First-principles data

When fergusonite yttrium niobate (temperature: 600) is calculated with Boltzmann equation in PET-MAD (on a structure that the potential relaxed and DFT didn't), the average κL at 600 K (MLIP, BTE) is 2.70 W m-1 K-1, the largest principal value of the lattice thermal conductivity tensor at 600 K (machine learning interatomic potential, phonon BTE) is 3.20 W m-1 K-1, the lattice thermal conductivity along the least conductive direction at 600 K (BTE, machine-learned potential) is 2.00 W m-1 K-1, the MLIP-based Boltzmann-transport lattice thermal conductivity anisotropy (highest/lowest direction) at 600 K is 1.60, the average lattice thermal conductivity without isotope scattering at 600 K from the Boltzmann transport equation with a machine-learned interatomic potential is 2.70 W m-1 K-1 and the average fractional linewidth Γ/ω at T = 600 K from the phonon BTE with an ML potential is 5.6 %.

When scheelite-type barium molybdate in I41/a, tetragonal (temperature: 600) is calculated with Boltzmann equation in PET-MAD (on a structure that the potential relaxed and DFT didn't), the average κL at 600 K (MLIP, BTE) is 1.40 W m-1 K-1, the largest principal value of the lattice thermal conductivity tensor at 600 K (machine learning interatomic potential, phonon BTE) is 1.60 W m-1 K-1, the lattice thermal conductivity along the least conductive direction at 600 K (BTE, machine-learned potential) is 1.20 W m-1 K-1, the MLIP-based Boltzmann-transport lattice thermal conductivity anisotropy (highest/lowest direction) at 600 K is 1.32, the average lattice thermal conductivity without isotope scattering at 600 K from the Boltzmann transport equation with a machine-learned interatomic potential is 1.40 W m-1 K-1 and the average fractional linewidth Γ/ω at T = 600 K from the phonon BTE with an ML potential is 5.8 %.